Calculated properties

Calculations on alpha-quartz silicon(IV) oxide (space group P3_221, trigonal) with DFT (r2SCAN) yield an area-weighted mean surface energy from the Wulff construction of 1.26 J/m², a percentage of total facet area from the dominant form in the equilibrium morphology of 100 %, a flatness of the minimum-surface-energy crystal shape of 1.11, a crystal elongation from the Wulff construction of 1, a Wadell sphericity of the Wulff polyhedron of 0.81 and a formation energy of a 5-nanometer particle of -2.873 eV atom⁻¹. Experiment gives SiO2 (P3221) a mean surface energy of 0.78 J/m² (quartz, powder).